DFT results

RPBE harmonic vibrations predicts that the Pd(111) surface under +1% strain at 150 °C has a M-CO stretch of atop CO of 448 cm⁻¹.

r2SCAN+rVV10, averaged at 300 K gives Na₂TiCl₆ [P3̄1m] a mean hole mass of 2.88 mₑ.

r2SCAN+U predicts that KBaNiF₇ [P2₁] has a volume of 17.2 Å³/atom.

GGA-PBE predicts that a (311) slab of Pt₂Ag [Fd3̄m] has a surface energy of 1.28 J/m2.

r²SCAN predicts that GaN: GaN with 4 H added, structure 74d8e1 has an energy from the start of -4.52 eV.

r2SCAN+rVV10 gives a (100) slab of HgGa₂S₄ [I4̄] a semilocal ionisation energy of 7.06 eV and a semilocal electron affinity of 4.91 eV.

r²SCAN gives CsBr₂F [P4/mmm] an electronic permittivity by r2SCAN of 3.31.

r²SCAN predicts that PrNiP₂ [I4̄m2] has a volume of 17.9 Å³/atom.

GGA-PBEsol gives antiferroelectric orthorhombic PbHfO₃ a density of 10.35 g/cm³.

HSE gives Cs₃(HF₂)₂I [Amm2] a computed band gap of 4.55 eV.

GGA-PBE predicts that Ir₂Sb [Fd3̄m] has an energy of formation of 0.45 eV/atom.

r2SCAN gives MoS2, doped with 10^18.5 cm⁻³ P and 10^16.6 cm⁻³ O, grown at 1100 °C with anion share 0.55 and 10^−4 bar of hydrogen, annealed at 600 °C (remark: hydrogen from H2 or its compound with the anion, whichever gives it the lower chemical potential) a log10 of the holes per cm³ of 17.95, an acceptor level of 0.109 eV and a supersaturation of -0.304 eV.